First-principles data

HSE gives MnRbFr₂O₄ in Imm2 a calculated direct band gap of 3.45 eV and a calculated band gap including spin-orbit coupling of 3.42 eV. HSE predicts that UI2Br2 in C2/c has a calculated direct band gap of 1.99 eV. HSE gives CaGeB₂O₆ in C2/c a calculated direct band gap of 6.66 eV and a calculated band gap including spin-orbit coupling of 6.49 eV. HSE gives LiPd2O4 in Imma a calculated direct band gap of 2.24 eV. HSE predicts that NiF₄ (nickel tetrafluoride) in C2/m has a calculated direct band gap of 5.32 eV. HSE predicts that Li3OsO4 in P2/c has a calculated direct band gap of 2.72 eV. HSE gives Na3WF8 in C2/c a calculated direct band gap of 3.85 eV. HSE gives NbCaRbS₄ in P2₁/m a calculated direct band gap of 3.03 eV and a calculated band gap including spin-orbit coupling of 2.96 eV. r²SCAN predicts that Ca₂SrF₇ in C2/m has a calculated direct band gap of 1.69 eV. HSE gives CrFrF₄ in P6̄2m a calculated direct band gap of 5.04 eV and a calculated band gap including spin-orbit coupling of 5.03 eV. HSE predicts that C5H6N6S4 in P-1 has a calculated direct band gap of 3.53 eV and a calculated band gap including spin-orbit coupling of 3.43 eV. HSE gives SnY₂I₂ in R3̄m a calculated direct band gap of 0.89 eV, a calculated band gap including spin-orbit coupling of 0.15 eV and a calculated minimum vertical band gap in the presence of SOC of 0.87 eV.